## O vacancy near the interface of nitrided SiO2 on 4H-SiC(11-20), at a depth of 4.6 Å in amorphous SiO2 from interface 1, 2-fold coordinated by Si
TASK results
remark: one site in one model; a metastable level in HSE06; the same calculation in HSE06 missed its lab check
transition level above valence band of 4H-SiC (+2/+1): 0.44 eV